Calculated properties

Crystal, Symmetry, System, Functional, Remark, Result
non-crystalline In-Ga oxide of metal composition In:Ga = 3:1, -, "Ga atom (neighbours O at 1.80, 1.86 and 1.87 Å; H at 1.62 Å; nearest metal In at 3.01 Å; 1.62 Å from the defect) at an O vacancy holding one H (charge +1; as H on metal; the missing O was bonded to 1 In and 2 Ga; nearest metals Ga at 1.7 Å, In at 2.2 Å, Ga at 2.4 Å, Ga at 2.7 Å and Ga at 3.5 Å)", r2SCAN meta-GGA, "such values missed their lab check; a learned potential made the glass; the sign means little, as η is near 1", NQCC C_Q for Ga-71 14.7 MHz; EFG asymmetry parameter η 0.83
gas-phase dissociation P(NMe2)3⁺ → P(NMe2)2⁺ + NMe2, -, -, ωB97M-V//ωB97X-D3(BJ), not checked against measurements, dissociation energy at 0 K 1.60 eV
lithium metatantalate, R3c, "LiNbO3-type structure, in shear on (0001) along [2-1-10], other stresses relaxed", r2SCAN meta-GGA, -, shear-induced dilatation at 1.4% shear strain 0.0 %; shear-induced dilatation at 3.5% shear strain 0.1 %; shear-induced dilatation at 7% shear strain 0.5 %; shear-induced dilatation at 10.5% shear strain 1.3 %; shear-induced dilatation at 12.2% shear strain 1.9 %; shear-induced dilatation at 14% shear strain 2.8 %
a-HfO2 (6.7 OH/nm²), -, "reaction O-H* + Hf(NMe2)4 → O-Hf(NMe2)3* + HNMe2 (Hf(NMe2)4 = tetrakis(dimethylamido)hafnium) at a full inhibitor layer of trichloro(propyl)silane (bound by Si(nPr)Cl3 + H* → SiC3H7Cl2* + HCl; 2.5 per nm²), 1.19 nm² cell", ωB97M-V//r2SCAN+rVV10, "not checked against measurements; a surface atom is drawn up, over an unknown barrier; one patch of a glass that a learned potential made; other bonds change too; the separated products may be too high", reaction energy from the separated reactants to the separated products -1.70 eV
CH3F adsorbed on Cu(111), -, -, rev-vdW-DF2, -, ZPE change on adsorption 0.02 eV; net Bader charge of the adsorbate -0.04 e; adsorption-induced work function change at a coverage of one adsorbate per 0.9 nm² -0.50 eV; largest harmonic frequency of the adsorbed species 3037 cm-1
titanium disilicide, Cmcm, O interstitial (O_{i}), r2SCAN + defect scattering theory, not checked against measurements, "orientationally averaged specific residual resistivity (dilute limit) 40.4 μΩ cm per at.%; specific residual resistivity along the a axis (dilute limit) 20.1 μΩ cm per at.%; b-axis residual resistivity per atomic percent in the dilute limit 72.1 μΩ cm per at.%; residual resistivity increase per at.% of defects along [001], dilute limit 29.1 μΩ cm per at.%"
Si-terminated fluorite NiSi2(111) under a thin melt-quenched SiC layer, -, "layer of 44 atoms per nm², mean of 2 samples, cut with its top layer 0.78 Å above the next (Ni) layer, 151 Å² surface cell", PBEsol + Boltzmann transport, the same calculation in r2SCAN missed its lab check on pure metals; a learned potential made the layer, "non-specularity 1 − p of electron scattering (0 if specular) 0.782; excess resistivity × film thickness per surface, thick-film limit 22.16 μΩ cm nm"
aqueous-phase Ge–Si bond scission by HF + H3O⁺ in the SiGe model cluster Ge(SiH3)(OH)2-SiH3, -, "3 further explicit waters, etchant at 1 mol/L, its parts already together, associative path", PBE0-D3(BJ)/SMD//B3LYP-D4, this method missed its lab check; the change with temperature is unreliable; ωB97M-V's barriers for Ge and SiGe are far above those from measured etch rates, per-bond log10 TST rate (rate in s⁻¹) for 1 M preassociated etchant at T = 80 °C -12.1
C substituting for Si at the coincidence interface of tetragonal MoSi2(110) with Si-terminated 3C-SiC(111), -, "one solute atom per 0.71 nm², matched at 4:9 surface cells, rotated by 0.1°, SiC strained by -2% and -2.3%", DFT (PBEsol), "the same calculation in r2SCAN missed its lab check; an idealized interface, with no sites tried inside the SiC; a lower, rearranged form isn't counted; includes a transfer of charge that parted faces wouldn't have", "change in ideal work of separation per segregant atom, Rice-Wang thermodynamic model, segregant on the SiC fracture surface (negative if embrittling) -0.43 eV"
α-PbO2-type TiO2 with 2 N for O and 1 O vacancy in 16 formula units, -, "lowest arrangement found, stress-free", r2SCAN+rVV10, this method missed its lab check; these methods wrongly put other TiO2 phases below rutile; the α-PbO2-type cell's phonons weren't tested, energy relative to rutile -6.5 meV per formula unit
bare Ru(0001) slab, -, "bis(2,4-dimethylpentadienyl)ruthenium adsorbed on a full inhibitor layer of aniline (bound by aniline → C6H6N* + ½ H2; 1.9 per nm²), 1.57 nm² cell, gas at 10 Pa", transition-state theory on optB88-vdW//r2SCAN+rVV10, not checked against measurements; with estimated vibrations, "log10 θ_eq of the intact molecule at 250 °C, neglecting reactions -4.6"
Rh, Fm-3m, "randomly placed interstitial B atoms, 5.8 per 100 lattice sites", LDA on PBEsol geometries, -, Fermi-level DOS per atom 1.3 states/(eV atom)